Calculated properties

r2SCAN predicts that Gd$_{2}$NiCu (Amm2) has a cell volume per atom of 21.2 A^3/atom.
PBE predicts that potassium tetrafluoromanganate(III) (I$\bar{4}$) has a magnetic moment per atom of 0.67 μ_B/atom.
r2SCAN predicts that cesium dichloroiodate (R$\bar{3}$m) has a clamped-ion permittivity ε$_{∞}$ computed with the r2SCAN functional of 3.36.
r2SCAN gives NdMnPdGe$_{2}$ (I$\bar{4}$m2) (remark: 4f moments left out) a magnetic moment per atom of 0.00 μ_B/atom.